Computed values

- monoclinic KCuTiSe3 (#11): r²SCAN energy separation ΔE to the next valence band 0.18 eV
- orthorhombic NaAg2HCl4 (#42): r²SCAN energy separation ΔE to the next valence band 0.11 eV
- cubic ordered Ge0.125Si0.875 (#215): r²SCAN energy separation ΔE to the next valence band 0.00 eV
- monoclinic Cs2PbI4 (#12): r2SCAN+rVV10 energy separation ΔE to the next valence band 0.17 eV
- triclinic Ba2Te2S5 (#2): r2SCAN+rVV10 energy separation ΔE to the next valence band 0.80 eV
- tetragonal Zn2PtO4 (#95): r²SCAN energy separation ΔE to the next valence band 0.00 eV
- tetragonal CsKCaH4 (#107): r²SCAN energy separation ΔE to the next valence band 0.22 eV
- monoclinic C6H18O8P2Zn (#15): r2SCAN+rVV10 energy separation ΔE to the next valence band 0.00 eV
- irarsite (IrAsS) (P213): r²SCAN energy separation ΔE to the next valence band 0.00 eV
- Aurivillius-phase Bi2NbO5F (#29): r²SCAN energy separation ΔE to the next valence band 0.02 eV
- CaLaMgTaO6 (Pc): r²SCAN energy separation ΔE to the next valence band 0.00 eV
- Pb4O(BO3)(PO4) (P21/c): r²SCAN energy separation ΔE to the next valence band 0.00 eV